First-principles data

| Crystal | Space group | Case | Theory | Remark | Surface formation energy [J/m²] |
|---|---|---|---|---|---|
| Cd₂AsBr (112̄0) surface | P3m1, no. 156 | 8.3 Å film | DFT (PBE) | doubtful: it includes the strain energy of another functional's geometry | 0.22 |
| NiIrTi$_{2}$Si$_{2}$ | Pmn2$_{1}$ | (100) face, 7.4 Å thin film | DFT-LDA | doubtful: it includes the strain energy of another functional's geometry | 2.81 |
| nickel monogermanide | Pmmn | (010) face, 6.7 Å thin film | PET-OMat-S (machine-learned potential) | - | 1.12 |
| ilmenite zinc tin trioxide | - | (0001) face, 4.8 Å thin film | DFT (PBEsol) | doubtful: it includes the strain energy of another functional's geometry | 0.47 |